Computed values

LiKSe (space group P4/nmm) by r²SCAN+rVV10 → density 2.89 g/cm³, energy above competing phases -59 meV/atom, cohesive energy 3.16 eV/atom
Mn7In2O10 (space group R3m) by r²SCAN+U → density 4.99 g/cm³, energy above competing phases 58 meV/atom, states at Fermi level 0.01 per eV per atom
VCl₅ (space group C2/m) by r²SCAN+D4 → density 2.59 g/cm³, energy above competing phases -13 meV/atom
BeHgF₄ (space group Fddd) by r²SCAN+rVV10 → density 6.44 g/cm³, energy above competing phases 20 meV/atom, cohesive energy 3.93 eV/atom
PtLaGe (space group R32) by DFT (r2SCAN) → density 10.07 g/cm³, energy above competing phases 18 meV/atom, cohesive energy 5.69 eV/atom, states at Fermi level 0.32 per eV per atom
Fe2F5 (space group P-1) by r²SCAN+U → density 4.05 g/cm³, energy above competing phases 32 meV/atom
Li2AlCrO4 (space group Pc) by r²SCAN+U → density 3.83 g/cm³
InLiO₂ (space group R3̄m) by DFT (r2SCAN) → density 5.86 g/cm³, energy above competing phases 19 meV/atom, cohesive energy 4.35 eV/atom
TlCl₂ (space group I4₁/a) by r²SCAN+rVV10 → density 4.99 g/cm³, energy above competing phases 10 meV/atom, cohesive energy 2.70 eV/atom [measured: density = 4.64 g/cm³ (scheelite type)]
GaZnLa (space group P6₃mc) by DFT (r2SCAN) → density 6.55 g/cm³, cohesive energy 3.37 eV/atom, states at Fermi level 0.087 per eV per atom
Au₂LaGe₂ (space group I4/mmm) by DFT (r2SCAN) → density 10.75 g/cm³, cohesive energy 4.35 eV/atom, states at Fermi level 0.27 per eV per atom
BiPd₂Y₅ (space group I4/mcm) by r²SCAN+rVV10 → density 6.93 g/cm³, energy above competing phases 1 meV/atom, cohesive energy 4.90 eV/atom, states at Fermi level 0.69 per eV per atom
RhNiTe₄ (space group C2/m) by r²SCAN+rVV10 → density 7.92 g/cm³, energy above competing phases 9 meV/atom, cohesive energy 3.81 eV/atom, states at Fermi level 0.37 per eV per atom
BeCu₂Mn (space group Fm3̄m) by DFT (r2SCAN) → density 6.92 g/cm³, cohesive energy 3.70 eV/atom, states at Fermi level 0.421 per eV per atom
Mn₂NaKO₄ (space group Pm) by r²SCAN+U → density 3.97 g/cm³
TiCo3B2 (space group P6/mmm) by DFT (r2SCAN) → density 7.10 g/cm³, energy above competing phases 189 meV/atom, cohesive energy 5.58 eV/atom, states at Fermi level 0.44 per eV per atom